DFT results

TlTbTe2 [R-3m] / r2SCAN+rVV10 / electron effective mass: 0.56 m0
NpSrTl₂Br₈ [#10] / r2SCAN+rVV10 / electron effective mass: 17.00 m0